DFT results

gallium(III) nitride, pair made of F at an interstitial site and O on the N site, +1 charge state, S = 1/2, symmetry close to C1 by r²SCAN on HSE06 geometries (remark: this charge is never the stable one) -> total spin population on the F atoms 0.06 electrons, total spin population on the Ga atoms -0.01 electrons, total spin population on the N atoms 0.95 electrons, total spin population on the O atoms 0.00 electrons
α-quartz SiO2 (space group P3221), N on O's site next to interstitial F, charge +1, spin 1/2, about C1 symmetry by PBEsol on HSE06 geometries -> total spin population on the F atoms 0.16 electrons, total spin population on the N atoms 0.67 electrons, total spin population on the O atoms 0.17 electrons, total spin population on the Si atoms -0.01 electrons
zincblende Si₀.₅Ge₀.₅, pair made of F at an interstitial site and a vacancy on the Ge sublattice, ordered alloy phase, charge state q = -1, electron spin 1, defect geometry close to Cs by PBEsol on HSE06 geometries -> total spin population on the F atoms 0.04 electrons, total spin population on the Ge atoms 1.17 electrons, total spin population on the Si atoms 0.79 electrons
monoclinic gallia, pair made of a vacancy on the Ga sublattice and F on the O site, charge: +1 e, spin: 3/2, sites: Ga (CN 4, avg. Ga–O 1.84 Å) and O (CN 3, avg. O–Ga 1.91 Å), point group: ~Cs by PBEsol on HSE06 geometries (remark: the ground state is unsure) -> total spin population on the F atoms 0.00 electrons, total spin population on the Ga atoms -0.04 electrons, total spin population on the O atoms 3.04 electrons
orthorhombic disilicon dinitride oxide (space group Cmc2₁, No. 36), pair made of a vacancy on the Si sublattice and F on the O site, q = -1, S = 1, approximate C1 symmetry by DD-PBE0 on HSE06 geometries -> total spin population on the F atoms 0.00 electrons, total spin population on the N atoms 1.93 electrons, total spin population on the O atoms 0.02 electrons, total spin population on the Si atoms 0.05 electrons
monoclinic hafnium dioxide (space group P2₁/c, No. 14), pair made of N at an interstitial site and F on the O site, S = 1/2 center of charge +1 and roughly C1 symmetry, on the O site coordinated by 3 Hf at 2.08 Å on average by DD-PBE0 on HSE06 geometries (remark: this charge is never the stable one) -> total spin population on the F atoms 0.00 electrons, total spin population on the Hf atoms -0.01 electrons, total spin population on the N atoms 0.72 electrons, total spin population on the O atoms 0.29 electrons
hexagonal lanthanum(III) oxide, F on the O site, q = 0, S = 1/2, O site with 6 La neighbors at an average distance of 2.73 Å, approximately C_3v symmetry by DD-PBE0 on HSE06 geometries (remark: this charge is never the stable one; the defect's images may have set the spin's place) -> total spin population on the F atoms 0.02 electrons, total spin population on the La atoms 0.50 electrons, total spin population on the O atoms 0.48 electrons
monoclinic ordered Hf₀.₅Zr₀.₅O₂ (space group Pc, No. 7), F on the O site, polar orthorhombic, layer-by-layer Hf/Zr ordering on (001), defect charge 0, total spin 1/2, O site (nearest neighbors: 1 Hf + 2 Zr, avg. 2.11 Å), defect point group ≈ C1 by r²SCAN on HSE06 geometries -> total spin population on the F atoms 0.01 electrons, total spin population on the Hf atoms 0.13 electrons, total spin population on the O atoms 0.28 electrons, total spin population on the Zr atoms 0.57 electrons